## monoclinic Er2Fe2Si2C (C2/m, monoclinic)
DFT-r2SCAN results
shear modulus: 81.6 GPa
Young's modulus: 197 GPa
Poisson ratio: 0.21
density: 8.04 g/cm³
hydrostatic bulk modulus: 112 GPa
universal anisotropy index: 0.42

## monoclinic K6H2ICl3 (C2/m, monoclinic)
r2SCAN+rVV10 results
distance to the next valence band: 0.01 eV

## monoclinic Rb2Pu2ZrSe6 (C2/m, monoclinic)
r2SCAN+rVV10 results
mean Bader basin volume (Rb): 29.2 Å³
mean Bader basin volume (Pu): 21.5 Å³
mean Bader basin volume (Zr): 13.8 Å³
mean Bader basin volume (Se): 37.7 Å³

## monoclinic KB5O7(OH)2·H2O (P2_1/c, monoclinic)
DFT-HSE06 results
theoretical least direct gap: 8.16 eV
theoretical band gap with spin-orbit coupling: 8.16 eV

## cubic NpPd3
DFT-r2SCAN results
mean Bader charge (Np): 1.51 e
mean Bader charge (Pd): -0.50 e

## orthorhombic Nb14RhSn (Cmmm, orthorhombic)
DFT-r2SCAN results
volume: 17.9 Å³/atom

## orthorhombic CuIn2 (Fddd, orthorhombic)
DFT-r2SCAN results
states at the Fermi level per eV per atom of its element (Cu 3d): 0.081
states at the Fermi level per eV per atom of its element (In 5s): 0.11
states at the Fermi level per eV per atom of its element (In 5p): 0.29

## tetragonal Co8Ge (I4/mmm, tetragonal)
DFT-r2SCAN results
mean Bader basin volume (Co): 10.8 Å³
mean Bader basin volume (Ge): 13.7 Å³